Computed values

* polar orthorhombic (Pca21) ZrO2 with Ge on 3.12% of the cation sites and Sn on 3.12% of the cation sites, stress-free, one quasi-random Zr30GeSnO64 cell: DFT-r2SCAN (remark: not checked against measurements) mean optical permittivity 4.98
* IrO2 in P42/mnm, No. 136, silver diffusion via vacancies, on Ir's site, paired with a vacancy of Ir, rich limits set by the pure elements or spontaneous vacancies, ignoring other compounds: PBEsol on r²SCAN geometries (remark: the same calculation in r2SCAN missed its lab check; a structure wasn't relaxed in its final electronic state; diffusion in real samples may be far faster) activation energy of diffusion with equilibrium vacancies (Ir-rich) 7.49 eV, activation energy of diffusion with equilibrium vacancies (O-rich) 4.83 eV
* cubic Y2O3 in Ia-3, No. 206, (v_O–Ca_Y) defect complex, in its lowest form at each charge: DFT-HSE06 (remark: the supercell may bias an open shell's anisotropy; not checked against measurements) transition level above the valence band top at a hydrostatic volume change of -1.5% (+1/0) 3.452 eV, transition level above the valence band top at a hydrostatic volume change of +1.5% (+1/0) 3.482 eV, transition level above the valence band top at -2% biaxial strain in the (001) plane in the most favourable orientation (+1/0) 3.454 eV, transition level above the valence band top at +2% biaxial strain in the (001) plane in the most favourable orientation (+1/0) 3.470 eV, transition level above the valence band top at -1% strain under uniaxial stress along [110] in the most favourable orientation (+1/0) 3.470 eV, transition level above the valence band top at +1% strain under uniaxial stress along [110] in the most favourable orientation (+1/0) 3.476 eV
* PF3-precovered Mo(110) (3.6 PF3 per nm²) with adsorbed CH3CH2O, 1.12 nm² cell: optB88-vdW//rev-vdW-DF2 (remark: the same calculation in rev-vdW-DF2 missed its lab check on clean surfaces) formation energy (against CH4(g), H2O(g) and H2(g)) -0.44 eV, change in adsorption energy from the clean surface (positive if weaker) -0.18 eV
* bare Ru(0001) surface, band of the rock of CH3 bonded to N (the highest in wavenumber of 3 such; one mode per cell) at the reacting site after the step SiMe3* → SiMe2* + Me* (earlier: SiMe3(NMe2) dissociates at its bond to NMe2), 1.0 nm² cell: DFT-PBEsol (remark: such values missed their lab check in r2SCAN+rVV10; the product may have lower forms) harmonic wavenumber 1159 cm-1
* monoclinic ZrO2 in P21/c, No. 14, (F_i–Ga_Zr) defect complex, charge -2, on the O site with 3 Zr at 2.05 to 2.16 Å, atom: O with 1 Ga at 1.91 Å, 2 Zr at 2.07 to 2.08 Å and 1 F at 2.38 Å, 1.9 Å from the defect: PBEsol ΔSCF on r²SCAN geometries (remark: such values missed their lab check) core-level O 1s binding-energy shift (relative to the same site in the perfect crystal) -0.33 eV, core-level O 1s binding-energy shift (relative to the mean over O's sites in the perfect crystal) -0.55 eV
* amorphous InGaZn4O7 capped with amorphous Al2O3, Zn atom (bonded to 4 O at 1.89 to 2.21 Å; 2.1 Å from the defect's centre; 0.3 Å into the amorphous InGaZn4O7 from the interface) at an O vacancy (charge +2; 0.1 Å into the amorphous Al2O3 from the interface) in a stack: r²SCAN ΔSCF on HSE06 geometries (remark: atoms' shifts narrowly missed their lab check; one small model of the interface; includes a wider rearrangement of the stack) core-level Zn 2p binding-energy shift (relative to the mean line inside the amorphous InGaZn4O7 without the defect) 1.55 eV
* rutile TiO2 in P42/mnm, interstitial H next to interstitial H, charge 0, spin 1, about C1 symmetry, nucleus: Ti with 6 O at 1.99 to 2.04 Å, 7.49 Å from the atom with the most spin: DD-PBE0 on HSE06 geometries (remark: hardly checked against measurements for such a metal; much of the isotropic part may be the PAW potential's error; the orbital term is left out, and may be large) isotropic ⁴⁷Ti hyperfine coupling a 10.8 MHz
* α-Ga2O3 (R-3c) with In on 1.56% of the Ga sites (6.5×10²⁰ cm⁻³), periodic array of neutral dopants, at the undoped r2SCAN lattice, no spin-orbit coupling: TASK on r²SCAN geometries (remark: not checked against measurements) band velocity relative to the undoped band's (corrected for the array's band folding, conduction band, at the level that one electron per dopant would reach) 1, spectral weight kept by the unfolded band (conduction band, at the level that one electron per dopant would reach) 100 %, share of the band on In (conduction band, at the level that one electron per dopant would reach) 1.3 %, share of the band on the replaced atom before doping (conduction band, at the level that one electron per dopant would reach) 0.9 %
* the reaction Ni(PF3)4* → Ni(PF3)3* + PF3* on Ni/Si-terminated NiSi(111) precovered with 2.6 Si per nm², 1.54 nm² cell: r²SCAN+rVV10//rev-vdW-DF2 (remark: the same calculation in rev-vdW-DF2 missed its lab check on clean surfaces' barriers) activation barrier from the adsorbed reactant 1.17 eV, energy of the transition state relative to the gas-phase reactant 0.54 eV
* Mo3Al in Pm-3n, No. 223, cadmium diffusion via vacancies, on Mo's site, paired with a vacancy of Mo, rich limits set by the pure elements or spontaneous vacancies, ignoring other compounds: PBEsol on r²SCAN geometries (remark: the same calculation in r2SCAN missed its lab check; an upper bound; diffusion in real samples may be far faster) activation energy of diffusion with equilibrium vacancies (Mo-rich) 5.74 eV, activation energy of diffusion with equilibrium vacancies (Al-rich) 5.42 eV
* near-interface V_O–H complex for HfO2/SiO2 on Si(001) in model 2, 0.0 Å into the Si from interface 1, the upper (001) face of Si against SiO2: DFT-r2SCAN (remark: one site in one model; a metastable level in HSE06; the same calculation in HSE06 missed its lab check) transition level above valence band of Si (+1/0) 0.65 eV, transition level above valence band of Si (0/-1) 0.56 eV
* Cu in Fm-3m, No. 225, calcium diffusion via vacancies, on Cu's site, paired with a vacancy of Cu: optB86b-vdW on r²SCAN geometries (remark: the same calculation in r2SCAN missed its lab check on differences between solutes) activation energy of diffusion with equilibrium vacancies 1.31 eV, activation energy of diffusion at a fixed vacancy concentration 0.17 eV
* a-InGaZnO4 surface at a coverage of 6.9 OH/nm², band of the antisymmetric C-H stretch of CH3 bonded to C (4 modes per cell) at the reacting site after the step O-AlMe(OiPr)* + H2O → O-Al(OH)(OiPr)* + CH4 (earlier: AlMe2(OiPr) monomer binds at O-H and loses Me as CH4), 1.2 nm² cell: rev-vdW-DF2 (remark: not checked against measurements; one small patch, and a learned potential made the glass; the product may have lower forms) infrared intensity (per cell, field normal to the surface) 12 km/mol
* polar orthorhombic (Pca21) ZrO2 with Si on 3.12% of the cation sites and Ce on 3.12% of the cation sites, stress-free, one quasi-random Zr30SiCeO64 cell, uniform polarization reversal with the polar and spacer layers swapping roles: DFT-PBEsol (remark: the same calculation in r2SCAN+rVV10 missed its lab check; real films switch at far lower fields) intrinsic coercive field from the path's steepest slope (forward) 7.4 MV/cm, intrinsic coercive field from the path's steepest slope (backward) 6.1 MV/cm
* parallel bilayer of GaSe-type AlSe on HfSe2 sliding from AbC AbbA to AbC BccB stacking, sites lettered from the bottom, anions in capitals, strained to a common lattice: r²SCAN+rVV10 (remark: not checked against measurements) sliding barrier (out of AbC AbbA stacking) 18.99 meV per unit cell, sliding barrier per area (out of AbC AbbA stacking) 1.563 meV/Å², sliding barrier (out of AbC BccB stacking) 7.87 meV per unit cell, peak interlayer shear stress (out of AbC AbbA stacking) 335 MPa